Simulation summary

crystal  symmetry  case  theory  remark  result
C2H5C5H4 overlayer on Al–Ir-terminated IrAl(110)  -  1.02 nm² cell  optB88-vdW//rev-vdW-DF2  not checked against measurements  mean formation energy per adsorbate (1.0 per nm², against CH4(g) and H2(g)) 5.75 eV; mean formation energy per adsorbate (2.0 per nm², against CH4(g) and H2(g)) 5.66 eV; mean formation energy per adsorbate (2.9 per nm², against CH4(g) and H2(g)) 5.99 eV; mean formation energy per adsorbate (3.9 per nm², against CH4(g) and H2(g)) 6.21 eV
N at the position of one O atom in amorphous Al₂O₃ between Mo(110) electrodes  -  4.9 Å from the electrode's outer plane at interface 1, in the amorphous Al2O3, at a site bonded to 3 Al, 8.9×10¹³ per cm²  HSE06 hybrid DFT  one site in one model  number of Bader electrons that the electrode gains from the defect -0.09; length of the N atom's shortest bond, to Al 1.76 Å; Bader charge of the N atom -2.39 e
oxygen interstitial (O_i) in amorphous In₂O₃  -  at a site where it rests at charge 0 as a peroxide ion, with O bonded to In at 2.21 Å, In at 2.45 Å, In at 2.57 Å, and O bonded to In at 2.18 Å, In at 2.23 Å, Fermi level at the conduction band minimum, against ½O2  HSE06 (relaxed in HSE06)  a learned potential made the glass; not checked against measurements, and a related check on crystals missed; one site in one model; the glass itself moved as HSE06 relaxed it  formation energy (charge 0) 0.36 eV; formation energy (charge -2) -0.60 eV
cyclo[C(CH2)CHCHCHCHCH] adsorbed on Mo(110) precovered with 9.1 O per nm²  -  1.75 nm² cell  RPBE//rev-vdW-DF2  the same calculation in rev-vdW-DF2 missed its lab check on clean surfaces  formation energy (against CH4(g) and H2(g)) 8.62 eV
monoclinic Hf₀.₅Zr₀.₅O₂ (P21/c) alloyed with Al and P at 9.38% and 9.38% of the metal sites, respectively  -  stress-free, one quasi-random Hf13Zr13Al3P3O64 cell  HSE06 hybrid DFT  -  mean static permittivity (at fixed strain) 18.3; lowest principal static permittivity (at fixed strain) 15.4; middle principal static permittivity (at fixed strain) 17.7; highest principal static permittivity (at fixed strain) 21.9
Ge  Fd-3m  under a constant hydrostatic pressure of 8 GPa, in tension along [111], other stresses relaxed, stress and strain counted from the hydrostatic state  RPBE  not checked against measurements  ideal tensile strength (first peak of the true stress) 17.4 GPa; engineering tensile strain at the peak stress 20 %
Hf(NEtMe)4 adsorbed on bare Cu(111)  -  coverage 0.67 per nm², intact  r2SCAN+rVV10  -  deformation energy of the surface 0.36 eV; deformation energy of the adsorbate 1.09 eV; interaction energy of the deformed adsorbate and surface -3.36 eV; nonlocal dispersion term of the adsorption energy -1.32 eV
In-Zn-O in the amorphous phase (In:Zn at. ratio 1:1)  -  O atom (bonded to 2 In and 2 Zn; 2.89 Å from the defect) at an O vacancy (charge 0; the missing O was bonded to 1 In and 3 Zn; nearest metals Zn at 1.4 Å, Zn at 1.8 Å, Zn at 1.9 Å, In at 2.3 Å and Zn at 3.0 Å)  r2SCAN meta-GGA  not checked against measurements; a learned potential made the glass; with the core hole its sign may differ  initial-state O 1s binding-energy shift (relative to its element's mean in the defect-free film) 0.08 eV; initial-state O 1s binding-energy shift (relative to the same atom without the defect) 0.11 eV